Computed values

DFT (r2SCAN) predicts that the (101) surface of Sr2CuTeO6 [I4/m] (remark: may be polar) has a surface energy of 1.35 J/m2.
DFT (r2SCAN) predicts that the (10-12) surface of germanium(IV) nitride (Ge3N4) [P31c, No. 159] has a surface energy of 2.17 J/m2.